Simulation summary

beta-Ga2O3 (space group C2/m), Pd on Ga's site, octahedral Ga site, charge +1, no free-carrier scattering, 1e20 defects/cm³, 300 K, relaxation-time approximation by r²SCAN + T-matrix and Boltzmann transport (remark: this method missed its lab check on dopants that give free carriers; the defect's scattering is probably a little low) => frequency below which phonons contribute 50% of κL 2.2 THz, phonon MFP at 50% thermal conductivity accumulation 83 nm
aqueous [Zr(C₃H₃O₄)(OH)(H₂O)₄]²⁺ ion, pentagonal bipyramidal, singlet, ligand bound by 2 carboxyl O, protonated at carboxyl O; ligand, in any protonation state: malonate by B3LYP-D4/C-PCM with no outer waters => highest harmonic frequency 3864 cm^-1